Computed values

formula  space group  system  functional  result
CuNCO  P21/m  -  rev-vdW-DF2  unit cell dimension c 5.439 Å; theoretical density 3.320 g/cm3; mean nearest-neighbor separation 1.389 Å; average distance from Cu to its 2 nearest neighbors 1.933 Å
Ca₂Au₄SO₇  P1, #1  dopants on nearby sites  PBEsol  computed widest gap in the density of states around EF 1.286 eV; computed energy of the lowest unoccupied state relative to the highest occupied state 1.286 eV